CaPtAl (space group Pbcm, No. 57) by r2SCAN meta-GGA → states at Fermi level with spin-orbit coupling 0.39 per eV per atom, cohesive energy with spin-orbit coupling 4.61 eV/atom
GdPaTe4 (space group Imm2, No. 44) by r2SCAN+rVV10 → states at Fermi level with spin-orbit coupling 0.19 per eV per atom
ZrPtZn11 (space group C2/m) by r2SCAN meta-GGA → states at Fermi level with spin-orbit coupling 0.28 per eV per atom, cohesive energy with spin-orbit coupling 2.32 eV/atom
Cs3KPb2F9 (space group P-3m1, No. 164) by r2SCAN meta-GGA → states at Fermi level with spin-orbit coupling 0.19 per eV per atom
Os3AlSi2 (space group P4/mmm, No. 123) by r2SCAN meta-GGA → states at Fermi level with spin-orbit coupling 0.39 per eV per atom, cohesive energy with spin-orbit coupling 6.45 eV/atom
ordered Mg2PtIn0.5Ga0.5 (space group P-6m2, No. 187) by r2SCAN meta-GGA → states at Fermi level with spin-orbit coupling 0.30 per eV per atom
Sc2MgPd4Sn (space group R-3m, No. 166) by r2SCAN meta-GGA → states at Fermi level with spin-orbit coupling 0.37 per eV per atom
Sr2Pt4Sn3As (space group P-4m2, No. 115) by r2SCAN meta-GGA → states at Fermi level with spin-orbit coupling 0.44 per eV per atom